## monoclinic C₁₃H₈Cu₂N₂O₅ (space group C2/c)
r²SCAN+rVV10 results
V/N: 11.1 A^3/atom

## tetragonal LaPtAl₂Si (space group I4mm)
r2SCAN results
per-atom electron population of the occupied Al(3p) states: 2.0
EF-referenced center of mass of the occupied Al 3p partial DOS: -3.68 eV
per-atom electron population of the occupied Si(3p) states: 2.9
EF-referenced center of mass of the occupied Si 3p partial DOS: -3.18 eV

## monoclinic La₂B₃C₂ (space group P2/m)
r2SCAN results
average interband ε₂ between 800 and 2500 nm: 21

## orthorhombic K₂Zn₃S₄ (space group Ibam)
r2SCAN results
hole effective mass along [100]: 1.4 mₑ
effective hole mass parallel to b: 1.7 mₑ
hole mass parallel to the c-axis: 3.2 mₑ

## monoclinic AlNSeBr₃ (space group P2₁/c)
r²SCAN+rVV10 shifted to the HSE06 gap results
n (E ∥ b, λ = 589 nm): 1.94
refractive index for 589 nm light polarised at an angle of 28° to the a-axis: 2.15
n at 589 nm along the indicatrix axis 54° from the crystallographic c axis: 2.50

## IrCu4Zn (space group Cmmm)
r2SCAN results
reflectivity at 450 nm: 59 %
reflectivity at 550 nm: 62 %
reflectivity at 633 nm: 61 %
reflectivity at 650 nm: 61 %

## hexagonal LaAu₆Ga₄ (space group P6̄m2)
r2SCAN results
per-atom electron population of the occupied La(5d) states: 2.2
EF-referenced center of mass of the occupied La 5d partial DOS: -2.65 eV
per-atom electron population of the occupied La(4f) states: 0.2
EF-referenced center of mass of the occupied La 4f partial DOS: -2.22 eV
per-atom electron population of the occupied Au(5d) states: 9.6
EF-referenced center of mass of the occupied Au 5d partial DOS: -5.03 eV

## monoclinic K₂NiIO₆ (space group C2/m)
HSE06 results
calculated bandgap: 2.76 eV